DD-RSH-CAM gives hydrogen at an interstitial site in defect chalcopyrite HgAl2Se4 a transition level above valence band (+1/-1) of 2.38 eV and a transition level below conduction band (+1/-1) of 0.52 eV.